DFT results

alpha-GaN, substitutional Fe on the Ga site complexed with substitutional Zn on the Ga site, charge 0, spin 2, about C1 symmetry, nucleus: Zn with 4 N at 1.99 to 2.13 Å, part of the defect, 3.19 Å from the atom with the most spin
functional: DD-PBE0 on HSE06 geometries
⁶⁷Zn electric quadrupole coupling e²qQ/h: 25.7 MHz
site spin magnetisation (Voronoi-cell integration): -0.008 electrons

wurtzite ZnO (P63mc), Re on Zn's site, charge +3, spin 1, about C3v symmetry, nucleus: Zn with 4 O at 1.90 to 2.23 Å, 3.11 Å from the atom with the most spin, mean of 3 alike
functional: PBEsol on HSE06 geometries
⁶⁷Zn electric quadrupole coupling e²qQ/h: 43.2 MHz
site spin magnetisation (Voronoi-cell integration): 0.015 electrons

monoclinic InGaZnO$_4$ (P2/m, #10), substitutional Rh on the Ga site, Ga and Zn ordered in rows, charge 0, spin 1, about Cs symmetry, nucleus: Zn with 4 O at 1.97 to 1.99 Å, 3.36 Å from the atom with the most spin, mean of 2 alike
functional: r2SCAN on HSE06 geometries
⁶⁷Zn electric quadrupole coupling e²qQ/h: 5.43 MHz
site spin magnetisation (Voronoi-cell integration): 0.011 electrons

monoclinic Ga$_2$O$_3$, substitutional Sn on the Ga site complexed with substitutional Zn on the Ga site, charge +1, spin 1/2, on the Ga site with 4 O at a mean 1.84 Å and the Ga site with 6 O at a mean 2.00 Å, about Cs symmetry, nucleus: Zn with 4 O at 1.87 to 2.02 Å, part of the defect, 2.02 Å from the atom with the most spin
functional: r2SCAN on HSE06 geometries
⁶⁷Zn electric quadrupole coupling e²qQ/h: 28.3 MHz
site spin magnetisation (Voronoi-cell integration): 0.037 electrons

Ge-I, interstitial Zn atom, at the measured lattice, charge +1, spin 1/2, about Td symmetry, nucleus: Zn with 10 Ge at 2.56 to 2.88 Å, part of the defect and with the most spin
functional: PBEsol on HSE06 geometries
remark: probably depends on the cell's size
⁶⁷Zn electric quadrupole coupling e²qQ/h: 0.00 MHz
site spin magnetisation (Voronoi-cell integration): 0.189 electrons

diamond cubic Si (Fd-3m), S on Si's site next to Zn on Si's site, charge +1, spin 1/2, about Cs symmetry, nucleus: Zn with 3 Si at 2.34 to 2.41 Å and 1 S at 2.59 Å, part of the defect, 2.41 Å from the atom with the most spin
functional: PBEsol on HSE06 geometries
remark: probably depends on the cell's size; the sign means little, as η is near 1
⁶⁷Zn electric quadrupole coupling e²qQ/h: -33.1 MHz

sapphire (Al$_2$O$_3$), substitutional Si on the Al site complexed with substitutional Zn on the Al site, charge -1, spin 1/2, about C1 symmetry, nucleus: Zn with 6 O at 1.92 to 2.20 Å, part of the defect, 3.48 Å from the atom with the most spin
functional: DD-PBE0 on HSE06 geometries
remark: this charge is never the stable one
⁶⁷Zn electric quadrupole coupling e²qQ/h: 17.6 MHz
site spin magnetisation (Voronoi-cell integration): 0.003 electrons